Computed values

compound  symmetry  functional  bulk modulus B [GPa]
RuCo3Ni2 intermetallic  Amm2  SevenNet-0 (machine-learned potential)  183
Ta2Mo3 intermetallic  I4/mmm  EAM (force field)  228
indium scandium aluminum nitride In2ScAl5N8  Cm  PET-OMAD-S (machine-learned potential)  169
SrYMg4Pt2 intermetallic  Amm2  MACE-MPA-0 (machine-learned potential)  54
Br2ISc  C2/m  MACE-MPA-0+D3(BJ) (machine-learned potential)  12
magnesium mercury zinc telluride MgHg4Zn2Te7  Imm2  MACE-MPA-0 (machine-learned potential)  37
CoNiAl2 intermetallic  P21/m  PET-OMat-S (machine-learned potential)  143
LuSc2ZnN  P4/mmm  PBEsol+U+D3(BJ)  115